Simulation summary

Task: estimate the r²SCAN on r²SCAN+rVV10 geometries result for a surface Ru atom (bonded to 9 Ru, and to Cl of the adsorbate; 1.2 Å below the adsorbate-free surface's top heavy atom; one of 2 alike) beside the adsorbed product of the step TiCl4 → TiCl3* + Cl* on (0001) face of ruthenium with 25% of its hcp hollows filled by oxygen in a 2×2 superstructure (areal coverage of 0.99 per square nanometer) (remark: the product may have lower forms).
Answer: net Bader charge of the ruthenium atom in the ground state 0.12 e, Ru Bader charge (core-hole state, incl. hole charge) -0.18 e and spread of the Ru 3d5/2 initial-state shifts across like atoms (highest minus lowest) 0.06 eV